We ran r2SCAN on YScAl2N4 (space group Cm) and found that its ρ_calc is 4.605 g/cc, its average distance from each atom to its closest neighbor is 2.058 Å, its lattice parameter a is 10.28 Å, its unit-cell parameter b is 3.076 Å, its c is 5.611 Å and its β (conventional cell) is 97.57 °.